Computed values

Q: What does r2SCAN give for Zn:ZrO2 in the antipolar Pbca phase, 3.12 cation% Zn, with compensating V_O on 1.56% of O sites (epitaxially strained to the (111) plane of the polar phase at 0% biaxial strain, in its own lowest-energy orientation, single Zr31ZnO63 SQS) (remark: not checked against measurements)?
A: The energy difference from the polar Pca2_1 film, E − E_film(Pca2_1) is -3.5 meV per formula unit.